Simulation summary

Compound & System & Functional & Remark & Binding energy offset of the nickel 2p3/2 photoemission peak from the substrate's own peak [eV] & Ni 2p3/2 initial-state shift vs. the substrate line [eV] & ΔBE_final(Ni 2p3/2) vs. substrate peak [eV] \\
\hline
bare Pnma-NiSi(010) (shortest cell edge along b) & surface Ni atom (bonded to 4 Si, and to Cl of the adsorbate; 0.2 Å above the adsorbate-free surface's top heavy atom) beside intact adsorbed SiH3Cl, θ = 0.89 nm⁻² & r2SCAN ΔSCF on r2SCAN+rVV10 geometries & its lab check passed, but had no case like this; the thin slab distorts; the surface is metastable, as it has a lower form; partly dissociated, with a bond stretched by over 18%; at best metastable, as a reacted form is lower & -0.82 & -0.77 & -0.05 \\